Computed values

r2SCAN gives a neutral Pd vacancy (next to 8 Au and 4 Bi) in Pd3Au4Bi [I4/mmm] (32-atom cell) a density of states within about 0.4 eV of the Fermi level of 0.435 states/eV per atom.
HSE06 gives the (110) PtRh$_{4}$Mg$_{5}$ surface [P4/mmm, no. 123] (6.6 Å film) (remark: doubtful: it includes the strain energy of another functional's geometry) a surface energy of 1.68 J/m2.
TASK gives a neutral Bi vacancy in KBiS2 [P-3m1] (36-atom cell) (remark: doubtful) a net spin moment of the cell of 2.922 μB.
r2SCAN predicts that a 2D form of VTi$_{3}$Te$_{8}$ [R-3m, no. 166] (2 layers) has a density of states within about 0.2 eV of the Fermi level of 0.513 states/eV per atom, a spin polarisation near the Fermi level of 54.17 % and a largest spin moment on one atom of 1.843 μB.